Calculated properties

Calculations on the ligand redistribution Rh(CH2CHCH2)3(g) + AlI3(g) → Rh(CH2CHCH2)2I(g) + Al(CH2CHCH2)I2(g) with transition-state theory with Eckart tunneling on ωB97M-V//ωB97X-D3(BJ) (remark: not checked against measurements; overstated, as the saddle lies below the reactants) yield a base-10 logarithm of the limiting high-pressure rate constant k∞ in cm³ molecule⁻¹ s⁻¹ at 100 °C of -13.4, a base-10 logarithm of the limiting high-pressure rate constant k∞ in cm³ molecule⁻¹ s⁻¹ at 200 °C of -12.4, a base-10 logarithm of the limiting high-pressure rate constant k∞ in cm³ molecule⁻¹ s⁻¹ at 300 °C of -12.7 and a base-10 logarithm of the limiting high-pressure rate constant k∞ in cm³ molecule⁻¹ s⁻¹ at 400 °C of -13.3.
Calculations on SiBr3N(CH3)2* dissociation to SiBr2N(CH3)2* + Br* over the hexagonal MoSi2(10-11) surface with Si termination with harmonic transition-state theory on rev-vdW-DF2 (remark: this method missed its lab check on barriers; the saddle is mainly another motion than the bond's breaking) yield a log10 of the forward rate constant in s⁻¹ at 200 °C of 4.9, a log10 of the forward rate constant in s⁻¹ at 300 °C of 6.0, a log10 of the forward rate constant in s⁻¹ at 400 °C of 6.8 and a log10 of the reaction probability per gas-surface collision at 300 °C of -6.1.
With scalar-relativistic r2SCAN, we obtain for an isolated system of one neutral arsenic atom and one neutral tellurium atom (lowest electronic state found, head-on collision, vs. center-of-mass energy) (remark: not checked against measurements) a distance of closest approach r0 at E = 1000 eV of 0.665 angstrom and a distance of closest approach r0 at E = 3000 eV of 0.4701 angstrom.
With HISS + one-dimensional multiphonon theory with HSE06 coupling, we obtain for a N-on-O substitution in beta-Ga2O3 (at the O site with 3 Ga neighbors (average distance 1.87 Å), spin moment 1 μB in the 0 charge state and 0 μB in the -1 charge state, with the -1 charge state in a metastable structure) (remark: other routes probably dominate; such values missed their lab check badly, and real capture can be far faster) a direct nonradiative multiphonon electron capture cross section at T = 300 K, initial charge state 0 of 2.4e-18 cm².
With LAK on r2SCAN geometries, we obtain for a Ga atom (neighbours O at 1.83, 1.83 and 1.92 Å; nearest metal Ga at 2.61 Å; 4.38 Å from the defect) with the most spin in its sphere at an O vacancy holding one H (charge 0; as H on metal; the missing O was bonded to 3 Ga; nearest metals Ga at 1.8 Å, Ga at 1.9 Å, Ga at 2.3 Å, Zn at 3.1 Å and Zn at 3.2 Å) in amorphous oxide of Ga and Zn in the atomic ratio 1:1 (remark: a learned potential made the glass; this form is never the stable one in HSE06) a s-like net spin within the atom's PAW radius of 0.087 electrons, an on-site p spin magnetisation within the PAW radius of 0.100 electrons and an on-site d spin population (PAW sphere) of 0.011 electrons.
Calculations on gaseous Co(tfac)2 (tfac: trifluoroacetylacetonato) with r2SCAN-D4//PBE0-D3(BJ) yield an energy of the doublet relative to the quartet of 17.3 kJ/mol.
With r2SCAN+rVV10//rev-vdW-DF2, we obtain for cyclo[CCCH2CHCCCHCH2] adsorbed on Rh(211) (remark: the same calculation in rev-vdW-DF2 missed its lab check; the slab's lower magnetic state isn't used) a ΔE_form (ref. CH4(g) and H2(g)) of 8.39 eV.
Calculations on gaseous ZnEt2(OMe2)⁻ (doublet, in loosely held pieces, anion of: (dimethyl ether)diethylzinc) with ωB97X-D3(BJ) (remark: more diffuse functions might bind the anion more; the ion is at best metastable) yield a zero point energy (ZPE) of 5.665 eV.
Calculations on Ir on W's site in amorphous W50Si20N30 (mean over sites) with RPBE on r2SCAN geometries (remark: not checked against measurements; a learned potential made the glass; the glass settled further at some sites; sites were chosen for an easy hop of the host's atom) yield an energy gained on bringing a W vacancy from far away to a neighbouring site of 0.27 eV.
With B2GP-PLYP-D3(BJ)//ωB97X-D3(BJ), we obtain for the gas-phase dissociative ionization e⁻ + CH3CF=CH2 → CH3CCH2 + F⁺ + 2 e⁻ (parent molecule: 2-fluoropropene) (remark: this method's mean absolute error is over its lab check's limit) a thermodynamic energy threshold E_thr at 0 K of 22.63 eV.
With PBE0-D3(BJ), we obtain for the gas-phase reaction AlMe2(OEt) → AlMe2(OH) + C2H4 (remark: not checked against measurements) a one-step enthalpy of the transition state relative to the reactants at 298 K of 264.3 kJ/mol and a ΔS‡ (298 K, 1 bar), one step of 3 J/(mol K).
Calculations on initially clean InP(110) with 0.7 adsorbed HCl molecules per nm² (1.47 nm² slab cell) with r2SCAN+rVV10 yield a mean net atomic charge (Bader) before modification, surface In that gains 1 added Cl neighbours of 0.87 e, an avg. Bader partial charge, surface In carrying 1 added Cl, after modification of 1.14 e, a mean interatomic distance, prior to modification, along the In–P back bonds that stay intact, for surface In binding 1 added Cl of 2.512 angstrom and a mean interatomic distance along intact In–P back bonds in the modified surface, for surface In binding 1 added Cl of 2.568 angstrom.
Calculations on Cl loss from adsorbed Mo(NH2)Cl5 to give Mo(NH2)Cl4* and Cl* on β-Mo2N(001) with Mo/N termination with optB88-vdW//rev-vdW-DF2 (remark: this method puts whole depositions too far uphill) yield a ΔE_rxn (species adsorbed separately) of -2.94 eV.
Calculations on Si–C bond cleavage by aqueous NH2O⁻ in the low-k organosilicate cluster model Si(OSiH3)3-CH3 (1 M etchant, 3 more waters treated explicitly, associative channel) with ωB97M-V/SMD//B3LYP-D4 (remark: this method missed its lab check) yield a ΔG of the product complex vs. separated reactants (25 °C) of -93.6 kJ/mol.
With optB88-vdW//rev-vdW-DF2, we obtain for the reaction Ru(OH)* → Ru* + OH* on Ru/Si-terminated CsCl-type RuSi(110) (remark: this method puts whole depositions too far uphill) a ΔE_rxn (species adsorbed separately) of 0.24 eV.
With rev-vdW-DF2, we obtain for CH3N(CH3)CH2C(CH3)O adsorbed on Ni/Si-terminated NiSi(010) (axes b < a < c) (remark: this method missed its lab check) an adsorption energy ΔE_ads (exothermic negative) of -2.92 eV and a formation energy ΔEf with respect to gaseous CH4, H2O, NH3 and H2 of 2.50 eV.